Computed values

We ran PBEsol on r2SCAN+rVV10 geometries on a freestanding (111)-oriented HfO$_2$ thin film 10 cation layers thick, cut from the ferroelectric orthorhombic Pca2_1 phase (polar c axis, OH⁻ groups added to the positive face and H⁺ ions to the negative face, 1 of each per 45 Å² surface cell) (remark: not checked against measurements; sensitive to the arrangement of H) and found that its ΔE$_{vac}$ (P+ surface minus P− surface) is 0.76 eV.

When the band of the Hf-O stretch of OH bonded to Hf (mixed with the bend of OH bonded to Hf; the 2nd highest in wavenumber of 3 such; one mode per cell) at the reacting site before the step Hf-O-H* + SiH(NMe2)3 → Hf-O-SiH(NMe2)2* + HNMe2 (earlier: HfCl4 binds at O-H and loses Cl as HCl, then H2O replaces the grafted group's Cl with OH, releasing HCl (three times)) on α-cristobalite SiO$_2$(101) surface with 4.9 single silanol groups per nm² (simulation cell of 1.6 nm²) is calculated with PBEsol (remark: such values missed their lab check in r2SCAN+rVV10; less sure, as it couples to atoms that were held), the harmonic frequency is 617 cm-1.

When the transition state for diffusion of F into the Rh(110) surface (1.6 F atoms/nm², between its most stable site up to 2.15 Å deep and that 2.15 to 4.3 Å deep) is calculated with rev-vdW-DF2, the lower of the two F vibrational frequencies perpendicular to the path (host atoms fixed) is 360 cm-1 and the F vib. freq. (fixed host, higher of 2 modes ⊥ to path) is 371 cm-1.

When N$_2$ on CH$_2$CHCH$_2$-precovered Mo(110) (2.7 CH$_2$CHCH$_2$/nm²) (A = 1.12 nm²) is calculated with RPBE//rev-vdW-DF2 (remark: the same calculation in rev-vdW-DF2 missed its lab check on clean surfaces), the adsorbate binding energy (negative = attractive) is -0.81 eV and the adsorption energy penalty vs. the clean surface (positive = weaker binding) is -0.03 eV.

We ran harmonic transition-state theory on optB88-vdW//rev-vdW-DF2 on the reaction Ir(EtCp)(chd)* → Ir(cyclo[CH2CHCHCHCHCH])(EtCp)* + H* on Ir(111) precovered with 5.0 O per nm² (1.61 nm² cell, chd: 1,3-cyclohexadiene) (remark: the same calculation in rev-vdW-DF2 missed its lab check on clean surfaces' barriers; any barrier to entering the layer is left out; may be too fast, as any rise to the separated fragments isn't counted) and found that its log10 of the reactive sticking coefficient at 300 °C, neglecting site blocking by the layer is 0.0.

When S at a substitutional site neighboring Al at a substitutional site in silicon (most stable geometry for each charge state) is calculated with HSE06, the lowest diagonal component of the elastic dipole tensor in its principal axes, for charge state +1 and a Fermi level at the valence band edge (positive if it swells the crystal) is 1.6 eV, the intermediate principal value of the elastic dipole tensor (positive = expansive) for charge state +1, Fermi level at the VBM is 2.5 eV and the largest eigenvalue of the defect force-dipole tensor at charge +1, with the Fermi level at the valence band edge (positive when the defect expands the lattice) is 2.5 eV.

We ran r2SCAN+rVV10 on one N2 molecule in vitreous InGaZnO$_4$ (site of lowest insertion energy in one supercell, nearest atom of the unperturbed glass 2.12 Å from its center, tightest contact N–Zn 2.06 Å) (remark: not checked against measurements; a learned potential made the glass; bonds of the glass change) and found that its binding energy of the dissolved species in the host (free gas as zero, negative if bound) is 1.01 eV and its zero-point vibrational energy (ZPVE) correction to the solution energy is 0.07 eV.